Simulation summary

Task: estimate the PBEsol result for a (11-20)-oriented surface of rhombohedral Zr2Ti2CN3 [R3m] (6.3 Å thin film).
Answer: electronic density of states near the Fermi level (within about 0.2 eV) 0.423 states/eV per atom

Task: estimate the PBEsol result for In_Zn in trigonal BaMgZn2Al2 [P-3m1] (1 of 8 replaced).
Answer: electronic density of states near the Fermi level (within about 0.4 eV) 0.466 states/eV per atom

Q: What does r2SCAN+rVV10 give for B_N in hexagonal Sc3AlN2 [P63/mmc] (1 of 16 replaced) (remark: doubtful: it includes the strain energy of another functional's geometry)?
A: The substitutional energy is 5.02 eV.

Task: estimate the HSE06+D3(BJ) result for an atomically thin sheet of monoclinic In2Sb4Se4Te5 [Cm] (2 ML).
Answer: IP 5.41 eV

Task: estimate the PBEsol result for V_Ge (q = 0) in orthorhombic Y2Zn3Ge [Fmmm] (36-atom simulation cell).
Answer: electronic density of states near the Fermi level (within about 0.4 eV) 0.568 states/eV per atom

Task: estimate the HISS result for Au_Zn in hexagonal Zr4ZnInC2 [P-6m2] (1 of 4 replaced).
Answer: electronic density of states near the Fermi level (within about 0.4 eV) 0.400 states/eV per atom

Task: estimate the r2SCAN result for a (100)-oriented surface of tetragonal Sr2TeH2 [I4/mmm] (12.3 Å thin film).
Answer: IP 2.38 eV

Task: estimate the HSE06 result for a slab model of the (001) surface of ScTiIr (around 8 Å in thickness, indices relative to the ordered structure's axes, outermost Sc exchanged for Y) (remark: doubtful).
Answer: electron work function 2.91 eV

Task: estimate the HISS result for a (010)-oriented surface of monoclinic RbTlCdSe2 [C2/m] (6.6 Å thin film).
Answer: IP 4.63 eV

Task: estimate the HSE06+D3(BJ) result for 1T-ZrTe2 [P-3m1].
Answer: electronic density of states near the Fermi level (within about 0.4 eV) 0.166 states/eV per atom

Task: estimate the LDA result for tetragonal ZrS [P4/nmm].
Answer: electronic density of states near the Fermi level (within about 0.4 eV) 0.629 states/eV per atom

Task: estimate the PBEsol result for the (10-10) surface of Cs2LiCrBr6 [P-3m1] (6.4 Å film).
Answer: conduction band minimum below the vacuum level 3.57 eV

Q: What does HSE06 give for the (110) surface of ScZrRuIr [F-43m] (11.4 Å film)?
A: The electron work function is 4.14 eV.

Q: What does MACE-MPA-0 (machine-learned potential) give for monoclinic SnSi8C [Cm]?
A: The V/N is 19.5 Å³ per atom.

Q: What does PET-OMat-S (machine-learned potential) give for rhombohedral CaAg2Ga [R-3m]?
A: The elastic stiffness constant C44 is 14.77 GPa, the isotropic Poisson ratio (VRH) is 0.288, the longitudinal wave speed c_L in a polycrystal is 3.233 km s⁻¹, the shear sound speed (polycrystalline) is 1.763 km s⁻¹ and the Θ_D (elastic) is 206.9 K.

Q: What does PBEsol give for C_i (q = 0) in monoclinic Y6CSe5 [C2/m] (36-atom simulation cell, with respect to the elemental phases)?
A: The formation energy E_f is -0.24 eV.